| formula | space group | theory | electron band mass [m₀] |
|---|---|---|---|
| Mg3Se2Te | No. 44 | HSE06 | 0.20 |